Crystal & Symmetry & Functional & Remark & Formation energy [eV per atom] \\
\hline
rhombohedral Al1 Ga1 O3 & R32, no. 155 & SevenNet-0 (machine-learned potential) & - & -2.44 \\
monoclinic Li2 Pd7 Pt7 & C2, no. 5 & PET-OMat-S (machine-learned potential) & - & -0.23 \\
In6Ga2Te7S & Amm2 & LDA & doubtful: it includes the strain energy of another functional's geometry & -0.24 \\
tetragonal Ba3 Hf2 O9 Zr1 & P4/mmm, no. 123 & PBEsol & - & -3.49 \\
tetragonal Ag5 Pd3 & I4/mmm, no. 139 & PET-OMat-S (machine-learned potential) & - & -0.07 \\
Ag3Cu3Sn2 & Pmm2 & PBEsol & - & 0.05 \\
orthorhombic Al1 Cu6 Sn1 & Pmm2, no. 25 & optB88-vdW & - & -0.06 \\
trigonal Hf2 Se8 V1 Zr1 & P-3m1, no. 164 & PBE+D3(BJ) & - & -1.13 \\